First-principles data

With PBE, we obtain for HfC (#139) (at a (001) biaxial strain of -0.8%) a unit cell dimension a of 3.260 Å and a c lattice constant of 4.671 Å.
With PBEsol, we obtain for MgAl2O4 spinel (Fd-3m) an εs of 8. Experimentally, it has a static permittivity of 8.4 (spinel).
With PBE, we obtain for a neutral vacant Au site in CoAuSi4 (#12) (-0.8% biaxial epitaxial strain on (10-10) (ordered-phase indexing), 24-atom simulation cell) an electronic density of states near the Fermi level (within about 0.4 eV) of 0.294 states/eV per atom.
Calculations on a sheet of HfSe2 (#194) (3L) with r2SCAN yield an IP of 6.2 eV.
With r2SCAN0, we obtain for a chalcopyrite CuAlSe2(110) slab (8.0 Å thick) an IP of 6.7 eV.
With PBEsol, we obtain for a neutral vacant Mo site (site 1 of 3) in WMo3SeTe7 (#156) (36-atom supercell) a net spin magnetization integrated over the cell of 0.000 μB and a largest local spin magnetic moment μ_spin of 0.000 μB.
With r2SCAN, we obtain for SnSi7Ge3C5 (#8) (remark: doubtful: the cell and its end members may not have kept one structure) an energy of mixing ΔE_mix (reference states: SnSi7Ge8 and SnSi7C8, both in space group I-4m2) of 462.3 meV per atom.
Calculations on Hf2Mo2C3 (R3m) with PBE yield an electronic density of states near the Fermi level (within about 0.4 eV) of 0.442 states/eV per atom.